| formula | symmetry | system | functional | remark | result |
|---|---|---|---|---|---|
| lone Ru adatom on 1.5% biaxially compressed Cu(100) | - | - | r²SCAN+rVV10 | this method missed its lab check on metal adatoms | adsorption energy from the free atom (negative if bound) -3.835 eV |
| amorphous In-Ga-Zn oxide (In:Ga:Zn = 2:2:1) | - | O atom (bonded to 3 In and 1 Ga at 2.00 to 2.46 Å), defect-free, quenched sample 2 | r²SCAN | such values missed their lab check; a learned potential made the glass | quadrupole coupling C_Q of ¹⁷O 3.02 MHz; field-gradient asymmetry η 0.37 |
| SiO2 on Si(001) | - | Si dangling bond (backed by three Si, a model of the Pb1 centre) near the interface, 0.6 Å into the Si from interface 2, total charge 0, reaction: Si-H + NH3 → Si-NH2 + H2 | RPBE | one path at one site in one model; an end point may not be fully relaxed; more than one step, with one saddle converged; the path dips below its start; not checked against measurements | forward barrier 0.64 eV |
| amorphous indium gallium zinc oxide with an atomic ratio of In:Ga:Zn = 2:1:1 | - | O atom (bonded to 1 In, 1 Ga and 1 Zn; to 2 In, 1 Ga and 1 Zn without the defect; 2.46 Å from the defect) at an O vacancy holding one H (charge +1; as H on metal; the missing O was bonded to 1 In, 1 Ga and 1 Zn; nearest metals Ga at 1.7 Å, Zn at 2.1 Å, In at 2.1 Å, In at 3.6 Å and In at 3.8 Å) | LAK on r²SCAN geometries | such values missed their lab check; a learned potential made the glass | quadrupole coupling C_Q of ¹⁷O 4.12 MHz |
| amorphous In-Zn oxide (In:Zn = 1:1) | - | O atom (neighbours Zn at 1.99 Å (which has 4 O), Zn at 2.02 Å (4 O), Zn at 2.07 Å (4 O), In at 2.11 Å (5 O); 2.87 Å from the defect) at an O vacancy (charge +1; the missing O was bonded to 4 In; nearest metals In at 1.9 Å, In at 2.2 Å, In at 2.7 Å, In at 2.7 Å and Zn at 3.1 Å) | LAK on r²SCAN geometries | a learned potential made the glass; it may ionize in a larger cell; this form is never the stable one in HSE06 | net s spin on the atom (in its PAW sphere) 0.007 electrons; net p spin on the atom (in its PAW sphere) 0.061 electrons |
| gas-phase dissociative ionization e⁻ + PCl2(OEt) → PCl(OEt) + Cl⁺ + 2 e⁻ | - | - | CCSD(T)//ωB97X-D3(BJ) | not checked against measurements | thermochemical threshold energy at 0 K 16.45 eV |
| amorphous indium gallium zinc oxide with an atomic ratio of In:Ga:Zn = 1:3:2 | - | Ga atom (bonded to 4 O; 2.38 Å from the defect) at interstitial H (charge -1; as a hydroxyl; nearest metals Ga at 2.4 Å, Ga at 2.4 Å, In at 2.6 Å, In at 2.6 Å and Ga at 3.0 Å) | r²SCAN | not checked against measurements; a learned potential made the glass; it may ionize in a larger cell; metals trap two of the electrons, and in HSE06 such forms are almost never as stable as charge +1; without the cell's charged background, about 0.2 eV higher per unit of positive charge; with the core hole its sign may differ | initial-state Ga 1s binding-energy shift (relative to its element's mean in the defect-free film) -0.09 eV; initial-state Ga 1s binding-energy shift (relative to the same atom without the defect) -0.02 eV |
| reaction Ru(CH2CHCHCH)(PhEt)* → Ru(PhEt)* + CH2CHCHCH* on Ru(10-11) | - | PhEt: ethylbenzene | rev-vdW-DF2 | this method missed its lab check; the saddle has no imaginary mode on a rigid slab; the barrier may be too low, as DFT didn't follow the whole path | activation barrier from the adsorbed reactant 0.29 eV |
| gas-phase reaction ZrF3Cl → ZrF3 + Cl | - | - | a collision-limit estimate on CCSD(T)//PBE0-D3(BJ) | not checked against measurements | log10 of an upper bound on the high-pressure rate constant in s⁻¹ (200 °C) -37.3; log10 of an upper bound on the high-pressure rate constant in s⁻¹ (300 °C) -28.0; log10 of an upper bound on the high-pressure rate constant in s⁻¹ (400 °C) -21.4 |
| S at the Ru(0001)/TiN(111) coincidence interface with Ti-terminated TiN | - | most open Ru site substituted (one solute per 1.01 nm²), 16:13 commensurate cells, misorientation 13.9°, TiN strains 0.3% and 0.3% | r²SCAN | not checked against measurements; an idealized interface, with no sites tried inside the TiN | segregation energy from a substitutional site in bulk Ru (negative if bound) -1.31 eV |
| interstitial O2 molecule in amorphous In-Ga-Zn oxide (In:Ga:Zn = 1:2:1) | - | adjacent to a void, where the 0 charge state is a spin-triplet O2 molecule with one O coordinated to Zn at 2.37 Å and the other to no cation, EF at the conduction band edge, with respect to gaseous O2 | HSE06 (relaxed in HSE06) | a learned potential made the glass; not checked against measurements, and a related check on crystals missed; without dispersion; one site in one model; includes a lasting rearrangement of the glass | formation energy (charge 0) 1.21 eV; formation energy (charge -1) 0.36 eV; formation energy (charge -2) -0.35 eV |
| N_O in amorphous In-Ga-Zn-O (In:Ga:Zn = 1:1:2) | - | charge 0, with N bonded to Ga at 1.87 Å, Zn at 1.92 Å, Zn at 1.94 Å, Zn at 2.04 Å | r²SCAN | a learned potential made the glass | Bader charge of that N -1.28 e |
| one Cu adatom on a bare (010)-oriented NiSi surface (Pnma cell with its shortest axis along b) | - | - | r²SCAN+rVV10 | this method missed its lab check on metal adatoms; the adatom is metastable, as it's lower once it enters or rearranges the surface; the thin slab distorts; the surface is metastable, as it has a lower form | adsorption energy from the free atom (negative if bound) -4.253 eV |
| Y–Au pair (neutral atoms, isolated) | - | lowest electronic state found, head-on collision, vs. center-of-mass energy | scalar-relativistic ωB97M-V | not checked against measurements | distance of closest approach (at 1000 eV) 0.722 Å; distance of closest approach (at 3000 eV) 0.527 Å |
| hydrogen interstitial in low-density a-InGaZnO4 with a density of 5.24 g cm⁻³ | - | structure 6, 168 atoms per cell | HISS + transition-state theory with r²SCAN prefactors | a learned potential made the glass; the activation energy is too high, to judge by measurements | log10 of the defect's diffusivity in cm²/s (at 100 °C, Fermi level at the conduction band minimum, with trapping at charge -1) -21.7; log10 of the defect's diffusivity in cm²/s (at 200 °C, Fermi level at the conduction band minimum, with trapping at charge -1) -17.5; log10 of the defect's diffusivity in cm²/s (at 300 °C, Fermi level at the conduction band minimum, with trapping at charge -1) -14.8; log10 of the defect's diffusivity in cm²/s (at 400 °C, Fermi level at the conduction band minimum, with trapping at charge -1) -12.9 |
| SiCl2* on Si-terminated C54-TiSi2(111) | - | - | r²SCAN+rVV10//rev-vdW-DF2 | the same calculation in rev-vdW-DF2 missed its lab check on binding energies | harmonic free energy of adsorption at 10 Pa (200 °C) -0.93 eV; harmonic free energy of adsorption at 10 Pa (300 °C) -0.67 eV; harmonic free energy of adsorption at 10 Pa (400 °C) -0.42 eV |
| perovskite CaZrO3 | - | (001) film at +2% biaxial strain, space group P21/m, pseudocubic axes a ≤ b | PBEsol on r²SCAN+rVV10 geometries | not checked against measurements | mean Born effective charge of O along a -2.75 e; mean Born effective charge of O along b -2.69 e; mean Born effective charge of O along c -2.79 e |
| Hf0.5Zr0.5O2 (polar orthorhombic, No. 29) doped with V on 12.5% of cation sites and N on 6.25% of anion sites | - | cell and ions relaxed to zero stress, single Hf14Zr14V4O60N4 SQS cell, single-domain state, 1 along the long axis, 3 along P measured from the fluorite phase | r²SCAN | not checked against measurements; the polar phase is strongly distorted; uncertain, as one strain is very soft | piezoelectric constant d33 -4.2 pm/V; piezoelectric constant d31 -12.5 pm/V; piezoelectric constant d32 1.0 pm/V; piezoelectric constant d15 -14.8 pm/V; piezoelectric constant d24 7.9 pm/V |
| Ga(CH3)3 on the clean W (110) face | - | undissociated, 0.88 molecules/nm² | r²SCAN+rVV10 | this method missed its lab check; at best metastable, as a reacted form is lower in r2SCAN+rVV10 | adsorption energy (negative if bound) -2.04 eV |
| amorphous In-Ga oxide (In:Ga = 1:5) | - | O atom (of a hydroxyl; neighbours Ga at 1.83 Å (which has 4 O), Ga at 2.16 Å (4 O); H at 0.976 Å; 0.98 Å from the defect) at an O vacancy holding two H (charge +2; as one H on metal and a hydroxyl; the missing O was bonded to 3 Ga; nearest metals Ga at 2.0 Å, Ga at 2.2 Å, Ga at 2.6 Å, Ga at 3.2 Å and Ga at 3.4 Å) | HSE06 ΔSCF on r²SCAN geometries | a learned potential made the glass; without the cell's charged background, about 0.2 eV higher per unit of positive charge | core-level O 1s binding-energy shift (relative to its element's mean in the defect-free film) 0.77 eV |
| cyclo[CCCH2CH2CHCCH2CH]_ad → CCH2CH2CHCCH2CHC_ad on the (211) surface of Ir | - | - | r²SCAN+rVV10//rev-vdW-DF2 | not checked against measurements | reaction energy (each species adsorbed separately) -0.28 eV |
| alpha-quartz SiO2 | P3221 | As on Si's site, net spin 0 μB at charge +1 and 1 μB at charge 0 | HSE06 | one charge is never the lowest (negative U); such barriers missed their lab check, and real ones can be far lower | classical capture barrier from the configuration-coordinate curves (hole capture at charge 0) 0.46 eV; Marcus capture barrier (hole capture at charge 0) 0.33 eV |
| amorphous indium gallium zinc oxide with an atomic ratio of In:Ga:Zn = 3:1:1 | - | In atom (neighbours O at 2.06, 2.09, 2.29 and 2.30 Å; H at 1.79 Å; nearest metal Zn at 3.14 Å; 1.79 Å from the defect) at an O vacancy holding one H (charge 0; as H on metal; the missing O was bonded to 4 In; nearest metals In at 2.1 Å, In at 2.1 Å, In at 2.6 Å, In at 2.6 Å and In at 2.9 Å) | r²SCAN | a learned potential made the glass; it may ionize in a larger cell; this form is never the stable one in HSE06 | net s spin on the atom (in its PAW sphere) 0.014 electrons; net p spin on the atom (in its PAW sphere) 0.015 electrons; net d spin on the atom (in its PAW sphere) 0.002 electrons |
| SiH3I adsorbed on the Si-terminated NiSi2(111) surface | - | - | r²SCAN+rVV10//rev-vdW-DF2 | the same calculation in rev-vdW-DF2 missed its lab check on binding energies | harmonic free energy of adsorption at 10 Pa (200 °C) 0.77 eV; harmonic free energy of adsorption at 10 Pa (300 °C) 1.00 eV; harmonic free energy of adsorption at 10 Pa (400 °C) 1.22 eV |